Computed values

Mo2W2Se7Te (space group Cm, #8), +1.5% biaxial (100) strain at constant perpendicular cell length | HSE06@PBE | calculated band gap: 1.20 eV
cubic perovskite barium iridate | RPBE (remark: doubtful) | largest spin moment on one atom: 0.549 μB
PrMn5Ga7 (space group Cm) | GGA-PBE | formation energy: -0.21 eV/atom
HgCd2MgSe4 (space group Pmm2, #25), +3% [010] uniaxial strain | MACE-MPA-0 (machine-learned potential) | energy relative to the unstrained cell: 3.145 meV/atom | uniaxial stress, positive in tension: 1.129 GPa